First-principles data

We ran PET-OMat-S (machine-learned potential) on the (101) surface plane of tetragonal Rh5Ni4 (I4/mmm) (13.2 Å thin film) and found that its surface energy is 2.11 J/m².
When the (110) surface of MnFe3 (P4/mmm) (7.8 Å film) is calculated with MACE-MPA-0 (machine-learned potential), the surface energy is 2.45 J/m².
We ran DFT (PBEsol) on the (100) surface plane of orthorhombic potassium cuprate(III) (Cmcm) (4.5 Å thin film) and found that its surface energy is 0.21 J/m².
When the (110) surface plane of β-zinc molybdate (10.8 Å thin film) is calculated with revTPSS (remark: doubtful: it includes the strain energy of another functional's geometry), the surface energy is 0.53 J/m².
When the (10-10) surface plane of hexagonal LuPdAl (P-62m) (12.4 Å thin film) is calculated with DFT (PBEsol), the surface energy is 1.73 J/m².
We ran OFR2 on the (110) surface plane of orthorhombic palladium monosilicide (8.7 Å thin film) (remark: doubtful: it includes the strain energy of another functional's geometry) and found that its surface energy is 1.47 J/m².
We ran DFT (r2SCAN) on the (001) surface of Ni2Cu (I41/amd) (5.2 Å film) and found that its surface energy is 2.15 J/m².
When the (10-10) surface plane of hexagonal Ca2Au3Zn6 (P-62m) (13.2 Å thin film) is calculated with PET-OMat-S (machine-learned potential), the surface energy is 0.75 J/m².
We ran DFT (PBEsol) on the (110) surface plane of tetragonal IrNi3CuAl5 (P4mm) (8.2 Å thin film) and found that its surface energy is 1.74 J/m².
When the (0001) surface plane of trigonal TaAlSi (P3212) (6.7 Å thin film) is calculated with PET-OMAD-S (machine-learned potential), the surface energy is 2.26 J/m².
When the (100) surface plane of tetragonal LaZrSi (P4/nmm) (8.5 Å thin film) is calculated with hybrid DFT (HSE06) (remark: doubtful: it includes the strain energy of another functional's geometry), the surface energy is 1.24 J/m².
When the (010) surface of CoPdAu2Sn4 (C2/m) (8.3 Å film) is calculated with DFT (r2SCAN), the surface energy is 1.01 J/m².
We ran MEAM (force field) on the (001) surface plane of orthorhombic MnFe2 (Fmmm) (17.9 Å thin film) and found that its surface energy is 2.31 J/m².
When the (001) surface plane of orthorhombic Ti5VIr6 (Immm) (18.2 Å thin film) is calculated with vdW-DF-cx (remark: doubtful: it includes the strain energy of another functional's geometry), the surface energy is 3.19 J/m².
We ran r²SCAN+rVV10 on the (110) surface plane of tetragonal Ti5Ni3 (P4/mmm) (6.3 Å thin film) and found that its surface energy is 2.25 J/m².
When the (11-20) surface plane of trigonal PdNiAuIn2 (P3m1) (8.7 Å thin film) is calculated with vdW-DF-C09 (remark: doubtful: it includes the strain energy of another functional's geometry), the surface energy is 1.35 J/m².
When the (010) surface of Cu2SnTe3 (Imm2) (12.9 Å film) is calculated with PET-OMat-S (machine-learned potential), the surface energy is 0.26 J/m².
We ran EAM (force field) on the (100) surface plane of tetragonal Ta3Mo (I4/mmm) (9.2 Å thin film) and found that its surface energy is 2.09 J/m².
We ran DFT (r2SCAN) on the (100) surface plane of monoclinic Ta2NbMo8 (C2/m) (7.8 Å thin film) and found that its surface energy is 3.44 J/m².
We ran DFT (PBEsol) on the (110) surface plane of cubic MgRuRhSi (F-43m) (6.3 Å thin film) and found that its surface energy is 1.97 J/m².
When the (11-20) surface of VGe2 (P6222) (4.0 Å film) is calculated with r²SCAN+D3(BJ)-ATM, the surface energy is 1.43 J/m².
When the (001) surface plane of tetragonal Mg4YPt2 (P42/mnm) (11.1 Å thin film) is calculated with TM (remark: doubtful: it includes the strain energy of another functional's geometry), the surface energy is 1.28 J/m².
We ran DFT (r2SCAN) on the (11-20) surface plane of rhombohedral Cr2RhN (R3m) (6.7 Å thin film) and found that its surface energy is 1.81 J/m².
When the (110) surface plane of tetragonal Hf2Zr2TiN5 (I4mm) (9.0 Å thin film) is calculated with DFT (r2SCAN), the surface energy is 1.57 J/m².
We ran DFT (r2SCAN) on the (010) surface of NaO3 (Imm2) (16.2 Å film) and found that its surface energy is 0.61 J/m².
When the (010) surface of La6PS5 (C2/m) (12.4 Å film) is calculated with DFT (r2SCAN), the surface energy is 1.01 J/m².
When the (10-10) surface of NbNi2 (P63/mmc) (12.3 Å film) is calculated with BEEF-vdW (remark: doubtful: it includes the strain energy of another functional's geometry), the surface energy is 2.37 J/m².
When the (010) surface plane of orthorhombic Pt6Ni5P (Immm) (10.4 Å thin film) is calculated with hybrid DFT (HSE06) (remark: doubtful: it includes the strain energy of another functional's geometry), the surface energy is 2.06 J/m².
We ran EAM (force field) on the (001) surface plane of monoclinic Ti2TaMo6 (C2/m) (8.2 Å thin film) and found that its surface energy is 2.46 J/m².
When the (100) surface plane of monoclinic Ag7Cu2 (C2/m) (4.3 Å thin film) is calculated with PET-MAD-S 1.6 (machine-learned potential), the surface energy is 1.18 J/m².
We ran DFT (PBEsol) on the (11-20) surface of SnGe8C (R3m) (5.9 Å film) and found that its surface energy is 0.59 J/m².
When the (010) surface plane of monoclinic PbSnSSe (P21/m) (8.4 Å thin film) is calculated with DFT (LDA) (remark: doubtful: it includes the strain energy of another functional's geometry), the surface energy is 0.33 J/m².